First-principles data

Within r²SCAN+rVV10 with HSE06 band edges, BaMoO₄(001) on top of Ge(100) is found to have a valence band offset of BaMoO₄ with respect to Ge of -4.82 eV and a conduction band offset of BaMoO₄ with respect to Ge of 0.03 eV. a Ta₂Se/3C-SiC(100) Schottky junction was studied in r²SCAN with HSE06 band edges (remark: this method failed its lab check), where its n-type SBH equals -0.28 eV and its p-type SBH equals 2.50 eV. TaTl in contact with a-HfO₂ was studied in DFT (r2SCAN) (remark: a learned potential made the glass; this method failed a lab check: effective work function on HfO₂), where its gate electrode EWF equals 3.978 eV. a film of MoN(10-10) on MgO(100) was studied in r²SCAN+rVV10 with HSE06 band edges (remark: this method failed a lab check: a barrier's change between two metals on one substrate), where its n-type SBH equals 2.08 eV and its p-type SBH equals 4.62 eV. Within r²SCAN+rVV10, the FeNi(101)/Ge₂Sb₂Te₅(0001) interface is found to have a minimum interfacial distance of 2.58 Å and an interfacial dipole of 0.77 eV. Within r²SCAN with HSE06 band edges, a LaSi/Si(100) Schottky junction, with H segregated at the interface (remark: this method failed its lab check) is found to have an n-type SBH of 0.24 eV and a p-type SBH of 0.88 eV. RbMnF₃(111) on top of Al₅C₃N(0001) was studied in r²SCAN+rVV10 with HSE06 band edges, where its valence band offset of RbMnF₃ with respect to Al₅C₃N equals -1.29 eV and its conduction band offset of RbMnF₃ with respect to Al₅C₃N equals 1.89 eV. the LaZn(100)/Ta₃N₅(110) interface was studied in r²SCAN+rVV10 (remark: this method failed a lab check: work of separation), where its work of separation (WoS) equals 2.28 J/m². the Sn(100)/CdCN₂(01-12) interface was studied in r²SCAN+rVV10 (remark: this method failed a lab check: work of separation), where its work of separation (WoS) equals 0.49 J/m². the Ge(110)/BAsO₄(100) interface was studied in r²SCAN+rVV10, where its work of separation (WoS) equals 0.63 J/m², its minimum interfacial distance equals 1.90 Å and its interfacial dipole equals -0.33 eV. an a-Hf₂Nb₂O₉ gate dielectric on GaN was studied in r²SCAN with hybrid band edges (remark: a learned potential made the glass; this method failed a lab check: barrier for electrons), where its conduction band offset (CBO, Hf₂Nb₂O₉ relative to GaN) equals 1.135 eV. Within r²SCAN+rVV10, the Ag₂SO₄(011)/InP(110) interface is found to have a work of separation (WoS) of 1.16 J/m², a minimum interfacial distance of 2.19 Å and an interfacial dipole of -0.06 eV.